DFT results

r²SCAN on HSE06 geometries predicts that a Ge-for-Y substitution complexed with a Hf-for-Y substitution (Ge$_\text{Y}$–Hf$_\text{Y}$) in cubic Y$_{2}$O$_{3}$ [Ia-3] (charge -1, spin 1/2, on the Y site with 6 O at a mean 2.28 Å and the Y site with 6 O at a mean 2.28 Å, about C1 symmetry, nucleus: O with 3 Y at 2.18 to 2.24 Å, 2.95 Å from the atom with the most spin) has a quadrupole coupling eQVzz/h of ¹⁷O of -0.95 MHz and a net spin on the atom (in its Voronoi cell) of 0.023 electrons. r²SCAN on HSE06 geometries predicts that an Al-for-Ge substitution complexed with an Y-for-Ge substitution (Al$_\text{Ge}$–Y$_\text{Ge}$) in alpha-quartz GeO$_{2}$ (charge -1, spin 1/2, about C1 symmetry, nucleus: O with 1 Ge at 1.71 Å and 1 Al at 1.72 Å, 2.62 Å from the atom with the most spin) has a quadrupole coupling eQVzz/h of ¹⁷O of -5.14 MHz and a net spin on the atom (in its Voronoi cell) of 0.087 electrons. r²SCAN on HSE06 geometries gives a F-for-O substitution complexed with a Ga-for-Al substitution (F$_\text{O}$–Ga$_\text{Al}$) in theta-Al$_{2}$O$_{3}$ (charge 0, spin 1/2, on the Al site with 4 O at a mean 1.77 Å and the O site with 3 Al at a mean 1.83 Å, about Cs symmetry, nucleus: O with 2 Al at 1.74 to 1.82 Å and 1 Ga at 1.87 Å, 1.87 Å from the atom with the most spin, mean of 2 alike) (remark: this charge is never the stable one) a quadrupole coupling eQVzz/h of ¹⁷O of 4.33 MHz and a net spin on the atom (in its Voronoi cell) of 0.074 electrons. r²SCAN on HSE06 geometries gives a La-for-Zr substitution complexed with a La-for-Zr substitution (La$_\text{Zr}$–La$_\text{Zr}$) in ZrHfO$_{4}$ [Pc] (polar orthorhombic phase, Hf and Zr in alternate (001) planes, charge -1, spin 1/2, about C1 symmetry, nucleus: O with 1 O at 2.06 Å, 1 Hf at 2.08 Å, 1 Zr at 2.12 Å and 1 La at 2.30 Å, with the most spin) (remark: this charge is never the stable one) a quadrupole coupling eQVzz/h of ¹⁷O of -7.87 MHz and a net spin on the atom (in its Voronoi cell) of 0.486 electrons. r²SCAN on HSE06 geometries predicts that a C-for-O substitution complexed with a Ta-for-Hf substitution (C$_\text{O}$–Ta$_\text{Hf}$) in ferroelectric orthorhombic HfO$_{2}$ (charge 0, spin 1/2, on the O site with 3 Hf at a mean 2.10 Å, about C1 symmetry, nucleus: O with 2 Hf at 2.05 to 2.16 Å and 1 Ta at 2.11 Å, 2.69 Å from the atom with the most spin) (remark: this charge is never the stable one; the electron may be partly the host's own) has a quadrupole coupling eQVzz/h of ¹⁷O of 2.12 MHz and a net spin on the atom (in its Voronoi cell) of 0.041 electrons. r²SCAN on HSE06 geometries predicts that a Ga-for-Sn substitution complexed with a Ga-for-Sn substitution (Ga$_\text{Sn}$–Ga$_\text{Sn}$) in cassiterite (SnO$_{2}$) (charge -1, spin 1/2, about Cs symmetry, nucleus: O with 2 Ga at 2.17 Å and 1 Sn at 2.18 Å, with the most spin) has a quadrupole coupling eQVzz/h of ¹⁷O of -11.7 MHz and a net spin on the atom (in its Voronoi cell) of 0.829 electrons. hybrid DFT (HSE06) predicts that a Ni-for-Hf substitution (Ni$_\text{Hf}$) in hafnon (HfSiO$_{4}$) (charge -1, spin 3/2, about Cs symmetry, nucleus: O with 1 Si at 1.63 Å, 1 Ni at 2.10 Å and 1 Hf at 2.21 Å, 2.1 Å from the atom with the most spin, mean of 2 alike) (remark: the sign means little, as η is near 1) has a quadrupole coupling eQVzz/h of ¹⁷O of -4.16 MHz and a field-gradient asymmetry η of 0.99. r²SCAN on HSE06 geometries predicts that an Ag-for-Zn substitution complexed with a F-for-O substitution (Ag$_\text{Zn}$–F$_\text{O}$) in wurtzite ZnO (charge +1, spin 1/2, about Cs symmetry, nucleus: O with 3 Zn at 1.94 to 1.99 Å and 1 Ag at 2.05 Å, 2.05 Å from the atom with the most spin, mean of 2 alike) has a quadrupole coupling eQVzz/h of ¹⁷O of -1.90 MHz and a net spin on the atom (in its Voronoi cell) of 0.136 electrons.